Simulation summary

galaxite (MnAl2O4) / r²SCAN+U / V/N: 9.9 A^3/atom
CuAu-ordered CuAlSe2 (P-4m2), (112) surface / r²SCAN / specific surface energy: 0.46 J/m2
Cu3SiSe3 (#148) / r²SCANh / calculated band-gap energy: 2.04 eV
Ba3Au4Ga4 (#71) / r²SCAN / net spin moment: 0.00 μB per atom